DFT results

Nb2O3F3 (C2/c) by r²SCAN+rVV10 → highest plasma frequency of any direction 3.52 eV